Simulation summary

Crystal & System & Functional & Remark & Integrated IR absorption intensity per cell, polarised along the surface normal [km/mol] \\
\hline
(101)-oriented alpha-cristobalite SiO₂ with 4.9 Q3 Si-OH surface sites per nm² & band of the skeletal bend at CH bonded to two C and Hf (the lower in wavenumber of 2 such; 2 modes per cell) at the reacting site before the step O-Hf(C5H5)(OH)2* + H2O → O-Hf(OH)3* + CpH (earlier: HfCp(NMe2)3 binds at O-H and loses NMe2 as HNMe2, then H2O replaces the grafted group's NMe2 with OH, releasing HNMe2 (twice)), A_cell = 1.6 nm² & r2SCAN+rVV10 & not checked against measurements & 0.4 \\